Computed values

- hexagonal Zr [P6₃/mmc, No. 194], B bound to a monovacancy, B coordinated by 6 Zr: r²SCAN shortest B-Zr distance 2.29 Å, distance of B from the nearest ideal Zr site (an occupied one) 2.21 Å, distance of B from the nearest vacated Zr site 3.9 Å